Computed values

Bi_O in free-standing monolayer BiOCl / HSE06 hybrid DFT (remark: the same atoms are lower as another defect; such sites, shapes and spins missed their lab check) / net spin moment (charge +1) 0.0 μB / net spin moment (charge 0) 1 μB / net spin moment (charge -1) 0.0 μB / net spin moment (charge -2) 1 μB
non-crystalline In–Ga–Zn oxide with [In]:[Ga]:[Zn] = 10:1:1, H atom (neighbours Zn at 1.82 Å (which has 5 O), In at 1.97 Å (5 O), In at 2.11 Å (6 O); nearest O at 2.44 and 2.49 Å) at interstitial H (charge -1; as H on metal; nearest metals Zn at 1.8 Å, In at 2.0 Å, In at 2.1 Å, Zn at 3.2 Å and In at 3.3 Å) / LAK on r²SCAN geometries (remark: such values missed their lab check, which had only other elements; a learned potential made the glass; usually not the lowest form at this charge) / quadrupole coupling C_Q of ²H 0.042 MHz / field-gradient asymmetry η 0.74
reaction OH* → H* + O* on Si-terminated ZrSi2(021) (axes c < a < b) / optB88-vdW//rev-vdW-DF2 (remark: the same calculation in rev-vdW-DF2 missed its lab check) / activation barrier from the adsorbed reactant 1.03 eV
aqueous cleavage of the Zn-O bond of Zn(OH)(H2O)2-OZn(OH)(H2O)2 (a cluster model of an oxide of In, Ga, Zn or Sn, such as IGZO or ITO) by water (helped by NH3), 3 further explicit waters, etchant at 1 mol/L, hydrolysis / ωB97M-V/SMD//B3LYP-D4 (remark: this method missed its lab check; includes the metal's uptake of water; the metal may hold too few waters; forms with a further bridge, which can be much lower, were left out) / electronic energy of the reactant complex relative to the separated reactants -89.0 kJ/mol / electronic energy of the transition state relative to the separated reactants (Zn-O breaks) -52.8 kJ/mol / electronic energy of the product complex relative to the separated reactants -66.1 kJ/mol
Si–O bond cleavage in Si(OSiH₃)F₂-OSiH₃ (a cluster model of SiO₂) by aqueous NH₂OH attacking through its O atom, 3 further explicit waters, etchant at 1 mol/L, associative path / ωB97M-V/SMD//B3LYP-D4 (remark: this method missed its lab check) / Gibbs energy of the reactant complex relative to the separated reactants (25 °C) 24.2 kJ/mol / Gibbs energy of the first transition state relative to the separated reactants (Si-O forms, 25 °C) 35.5 kJ/mol / Gibbs energy of the first intermediate relative to the separated reactants (adduct, 25 °C) 2.0 kJ/mol / Gibbs energy of the second transition state relative to the separated reactants (Si-O forms, 25 °C) 21.9 kJ/mol / Gibbs energy of the second intermediate relative to the separated reactants (adduct, 25 °C) 17.3 kJ/mol / Gibbs energy of the third transition state relative to the separated reactants (3 H transfers, 25 °C) 49.5 kJ/mol
(110) face of silicon with one hydrogen atom chemisorbed on each outermost atom, band of the umbrella of CH3 bonded to Si (3 modes per cell) at the reacting site after the step Si-H* + SiMe3(NMe2) → Si-SiMe3* + HNMe2, 1.3 nm² cell / GGA-PBEsol (remark: the product may have lower forms) / harmonic wavenumber (intensity-weighted mean) 1199 cm-1
amorphous InGaZnO4 of low density (5.24 g/cm³), O atom (bonded to 1 In and 2 Ga; 3.29 Å from the defect) at an O vacancy (charge +2; the missing O was bonded to 2 Ga and 1 Zn; nearest metals Ga at 2.3 Å, Ga at 2.8 Å, Zn at 3.4 Å and In at 4.0 Å) / r2SCAN meta-GGA (remark: not checked against measurements; a learned potential made the glass; without the cell's charged background, about 0.2 eV higher per unit of positive charge; with the core hole its sign may differ) / initial-state O 1s binding-energy shift (relative to its element's mean in the defect-free film) 0.48 eV / initial-state O 1s binding-energy shift (relative to the same atom without the defect) 0.53 eV
gaseous Se(SH)2, name: bis(sulfanyl)selenium / ωB97M-V//ωB97X-D3(BJ) / Se 4p share of the orbital emptied by vertical ionization 85 % / S 3p share of the orbital emptied by vertical ionization 6 % / H 1s share of the orbital emptied by vertical ionization 6 % / root-mean-square radius of the orbital emptied by vertical ionization 1.6 Å
bare W(110) slab, butanal adsorbed, 1.13 nm² cell / transition-state theory on r²SCAN+rVV10 / Arrhenius activation energy of molecular desorption (250 °C) 2.74 eV / log10 of the prefactor of molecular desorption in s⁻¹ (250 °C) 18.8 / log10 of the rate constant of molecular desorption in s⁻¹ (150 °C) -13.9 / log10 of the rate constant of molecular desorption in s⁻¹ (250 °C) -7.7 / log10 of the rate constant of molecular desorption in s⁻¹ (350 °C) -3.4 / log10 of the rate constant of molecular desorption in s⁻¹ (450 °C) -0.4
hydroxylated (1̄11) surface of monoclinic HfO₂ with 2.3 terminal OH/nm² and 2.3 bridging OH/nm², band of the antisymmetric Hf-O stretch of O bonded to three Hf (mixed with the skeletal bend at Hf bonded to seven O; one mode per cell) at the reacting site after the step O-H* + HfI4 → O-HfI3* + HI, 1.3 nm² cell / GGA-PBEsol (remark: not checked against measurements; the product may have lower forms) / infrared intensity (per cell, field normal to the surface) 130 km/mol
formation of 2 H* from surface-bound H₂ on the (111) facet of Ir with an adlayer of 3.1 acetylacetonate ligands per nm², 1.61 nm² cell, acac: acetylacetonate / rev-vdW-DF2 (remark: this method missed its lab check on clean surfaces' barriers; the layer has a lower arrangement that the search missed; the search may have missed a lower arrangement of the layer; no saddle, as the path falls straight to the products; the top lies below the separated reactants or products) / energy of the proposed path's top relative to the gas-phase reactant -0.14 eV
Pt in place of one Si atom 0.6 Å below the Si-terminated hexagonal MoSi2(10-11) surface / BEEF-vdW on rescaled rev-vdW-DF2 geometries (remark: the same calculation in rev-vdW-DF2 missed its lab check on pure metals) / substitution energy (Pt taken from solid Pt, Si returned to solid Si) 0.19 eV / segregation energy (from the like site 4.5 Å deep, negative if this site is favored) -1.23 eV